An O atom (bonded to 1 In and 2 Ga at 1.84 to 2.32 Å) in non-crystalline InGaZnO₄ formed by cooling at 3 kelvin per picosecond (quenched structure 8, no defects) was studied in r²SCAN with semicore states (remark: such values missed their lab check; a learned potential made the glass), where its oxygen-17 quadrupolar coupling C_Q equals 4.03 MHz.